Computed values

1. layered hexagonal phase of AlN with a chromium cation fraction of 8.33%, constrained to stay flat, stress-free, one quasi-random Al44Cr4N48 cell: DFT-LDA (remark: not checked against measurements) energy referenced to the wurtzite polymorph 115.6 meV per formula unit
2. NaCl-type Ga₀.₇₅Sc₀.₂₅N with Al substituting 8.33% of the cations, stress-free, one quasi-random Ga32Sc12Al4N48 cell: HSE06 on r²SCAN+rVV10 geometries (remark: the same calculation in r2SCAN+rVV10 missed its lab check) energy referenced to the wurtzite polymorph 499.1 meV per formula unit
3. NaCl-type ZnO with Mg substituting 16.7% of the cations, stress-free, one quasi-random Zn40Mg8O48 cell: DFT-LDA (remark: the same calculation in r2SCAN+rVV10 missed its lab check) energy referenced to the wurtzite polymorph 134.5 meV per formula unit
4. planar-constrained layered hexagonal phase of Al₀.₆₇Sc₀.₃₃N with 8.33% of the cations replaced by Ca and 8.33% of the anions by O, stress-free, one quasi-random Al28Sc16Ca4N44O4 cell: DFT (PBEsol) (remark: not checked against measurements) energy referenced to the wurtzite polymorph 64.3 meV per formula unit
5. zinc-blende-type GaN alloyed with Zn and Hf at cation fractions of 25% and 25%, respectively, stress-free, one quasi-random Ga24Zn12Hf12N48 cell: DFT (PBEsol) (remark: not checked against measurements) energy referenced to the wurtzite polymorph 25.0 meV per formula unit
6. cubic zinc-blende Al₀.₆₇Sc₀.₃₃N with Si substituted on 12.5% of the cation sites and 4.17% of the cation sites left vacant for charge compensation, stress-free, one quasi-random Al24Sc16Si6N48 cell: DFT (r2SCAN) (remark: not checked against measurements) energy referenced to the wurtzite polymorph 98.0 meV per formula unit
7. zinc-blende-type AlN alloyed with Mg and Ti at cation fractions of 25% and 25%, respectively, stress-free, one quasi-random Al24Mg12Ti12N48 cell: HSE06 on r²SCAN+rVV10 geometries (remark: not checked against measurements) energy referenced to the wurtzite polymorph 88.5 meV per formula unit
8. AlN constrained to the flat-layered hexagonal structure with In (8.33% of total cations) progressively filling consecutive cation layers stacked along [0001], stress-free, Al44In4N48 cell: DFT (PBEsol) (remark: not checked against measurements) energy referenced to the wurtzite polymorph 239.9 meV per formula unit
9. rock salt Ga0.75Sc0.25N with Gd on 16.7% of the cation sites, stress-free, one quasi-random Ga28Sc12Gd8N48 cell: HSE06 on r²SCAN+rVV10 geometries (remark: the same calculation in r2SCAN+rVV10 missed its lab check) energy referenced to the wurtzite polymorph 360.1 meV per formula unit
10. AlN in the flat-layer P6_3/mmc-type hexagonal structure (planarity imposed), with Be on 4.17% and Hf on 4.17% of cation sites, stress-free, one quasi-random Al44Be2Hf2N48 cell: DFT (r2SCAN) (remark: not checked against measurements) energy referenced to the wurtzite polymorph 209.5 meV per formula unit
11. NaCl-type AlN with Yb substituting 4.17% of the cations, stress-free, one quasi-random Al46Yb2N48 cell: DFT (r2SCAN) (remark: the same calculation in r2SCAN+rVV10 missed its lab check) energy referenced to the wurtzite polymorph 359.3 meV per formula unit
12. B-doped zinc-blende GaN (25% of cations replaced), stress-free, one quasi-random Ga36B12N48 cell: DFT (PBEsol) (remark: not checked against measurements) energy referenced to the wurtzite polymorph 12.3 meV per formula unit
13. ZnO in the flat-layer P6_3/mmc-type hexagonal structure (planarity imposed), with Na on 16.7% and Al on 16.7% of cation sites, stress-free, one quasi-random Zn32Na8Al8O48 cell: DFT-LDA (remark: not checked against measurements) energy referenced to the wurtzite polymorph 62.6 meV per formula unit
14. zinc blende AlN with Lu on 16.7% of the cation sites, stress-free, one quasi-random Al40Lu8N48 cell: HSE06 on r²SCAN+rVV10 geometries (remark: not checked against measurements) energy referenced to the wurtzite polymorph 82.4 meV per formula unit
15. layered hexagonal (held flat) GaN with B on 16.7% of the cation sites, stress-free, one quasi-random Ga40B8N48 cell: DFT (PBEsol) (remark: not checked against measurements) energy referenced to the wurtzite polymorph 391.3 meV per formula unit
16. layered hexagonal (held flat) GaN with Ca on 8.33% of the cation sites and Hf on 8.33% of the cation sites, stress-free, one quasi-random Ga40Ca4Hf4N48 cell: r²SCAN+rVV10 (remark: not checked against measurements) energy referenced to the wurtzite polymorph 341.1 meV per formula unit
17. layered hexagonal phase of Al₀.₇₅Sc₀.₂₅N with a lutetium cation fraction of 2.08%, constrained to stay flat, stress-free, one quasi-random Al35Sc12LuN48 cell: DFT (PBEsol) (remark: not checked against measurements) energy referenced to the wurtzite polymorph 75.8 meV per formula unit
18. rs-GaN with 16.7 cation% Mg and 16.7 cation% Si, stress-free, one quasi-random Ga32Mg8Si8N48 cell: HSE06 on r²SCAN+rVV10 geometries (remark: the same calculation in r2SCAN+rVV10 missed its lab check) energy referenced to the wurtzite polymorph 717.9 meV per formula unit
19. rs-Al₀.₇₅Sc₀.₂₅N with 4.17 cation% Ca and 4.17 cation% Zr, stress-free, one quasi-random Al32Sc12Zr2Ca2N48 cell: DFT (r2SCAN) (remark: the same calculation in r2SCAN+rVV10 missed its lab check) energy referenced to the wurtzite polymorph 192.4 meV per formula unit
20. AlN in the flat-layer P6_3/mmc-type hexagonal structure (planarity imposed), with Ca on 4.17% and Ti on 4.17% of cation sites, stress-free, one quasi-random Al44Ca2Ti2N48 cell: DFT (PBEsol) (remark: not checked against measurements) energy referenced to the wurtzite polymorph 158.5 meV per formula unit
21. layer-ordered In-substituted AlN (layered hexagonal, no buckling allowed, 16.7 cation% In in total, all in alternate basal planes), stress-free, Al40In8N48 cell: DFT (PBEsol) (remark: not checked against measurements) energy referenced to the wurtzite polymorph 299.0 meV per formula unit
22. AlN in the flat-layer P6_3/mmc-type hexagonal structure (planarity imposed), with Zn on 8.33% and Si on 8.33% of cation sites, stress-free, one quasi-random Al40Zn4Si4N48 cell: HSE06 on r²SCAN+rVV10 geometries (remark: not checked against measurements) energy referenced to the wurtzite polymorph 253.8 meV per formula unit
23. Mg-doped zinc-blende ZnO (25% of cations replaced), stress-free, one quasi-random Zn36Mg12O48 cell: HSE06 on r²SCAN+rVV10 geometries (remark: not checked against measurements) energy referenced to the wurtzite polymorph 26.5 meV per formula unit
24. zinc-blende-type AlN alloyed with Zn and Zr at cation fractions of 12.5% and 12.5%, respectively, stress-free, one quasi-random Al36Zn6Zr6N48 cell: HSE06 on r²SCAN+rVV10 geometries (remark: not checked against measurements) energy referenced to the wurtzite polymorph 38.4 meV per formula unit
25. layered hexagonal phase of Ga₀.₇₅Sc₀.₂₅N with a lanthanum cation fraction of 8.33%, constrained to stay flat, stress-free, one quasi-random Ga32Sc12La4N48 cell: HSE06 on r²SCAN+rVV10 geometries (remark: not checked against measurements) energy referenced to the wurtzite polymorph 260.2 meV per formula unit
26. rock salt Al0.67Sc0.33N with Gd on 12.5% of the cation sites, stress-free, one quasi-random Al26Sc16Gd6N48 cell: HSE06 on r²SCAN+rVV10 geometries (remark: the same calculation in r2SCAN+rVV10 missed its lab check) energy referenced to the wurtzite polymorph 182.5 meV per formula unit
27. layered hexagonal (held flat) AlN with Zn on 16.7% of the cation sites and V on 8.33% of the cation sites, stress-free, one quasi-random Al36Zn8V4N48 cell: DFT-LDA (remark: not checked against measurements; a structure has almost no gap, so the k-mesh may be too coarse) energy referenced to the wurtzite polymorph 185.0 meV per formula unit
28. zinc blende ZnO with Cd on 25% of the cation sites, stress-free, one quasi-random Zn36Cd12O48 cell: DFT (PBEsol) (remark: not checked against measurements) energy referenced to the wurtzite polymorph 18.1 meV per formula unit
29. rock salt AlN with La on 4.17% of the cation sites, stress-free, one quasi-random Al46La2N48 cell: DFT (PBEsol) (remark: the same calculation in r2SCAN+rVV10 missed its lab check) energy referenced to the wurtzite polymorph 318.5 meV per formula unit
30. ZB GaN:Ca (Ca on 12.5% of cation sites, compensating V_N on 4.17% of N sites), stress-free, one quasi-random Ga42Ca6N46 cell: HSE06 on r²SCAN+rVV10 geometries (remark: not checked against measurements) energy referenced to the wurtzite polymorph 43.1 meV per formula unit
31. layered hexagonal AlN held planar, containing substitutional oxygen on 12.5% of anion sites compensated by vacancies on 4.17% of cation sites, stress-free, Al46N42O6 cell: DFT-LDA (remark: not checked against measurements) energy referenced to the wurtzite polymorph 145.5 meV per formula unit
32. layered hexagonal phase of AlN with a lutetium cation fraction of 8.33%, constrained to stay flat, stress-free, one quasi-random Al44Lu4N48 cell: DFT (r2SCAN) (remark: not checked against measurements) energy referenced to the wurtzite polymorph 211.7 meV per formula unit